Simulation summary

| crystal | symmetry | functional | remark | formation energy [eV per atom] |
|---|---|---|---|---|
| tetragonal Na2Fe2OS2 | I4/mmm | WC | - | -0.9 |
| hexagonal ZrAuCd4 | P6/mmm | SCAN+rVV10 | - | -0.1 |
| trigonal BaInGeH | P3m1 | vdW-DF3-opt2 | - | -0.5 |
| CsB3S5 | P1 | DFT-r2SCAN | - | -0.8 |
| monoclinic Tl4IrO4 | C2/m | DFT-PBEsol | - | -0.6 |
| monoclinic Hf2Zr4B3C | C2 | DFT (LDA) | doubtful: it includes the strain energy of another functional's geometry | -0.4 |
| trigonal Ge2SSeTe2 | P3m1 | DFT (LDA) | - | -0.1 |
| monoclinic SnSiGe2 | C2/m | DFT-HSE06 | - | 0.1 |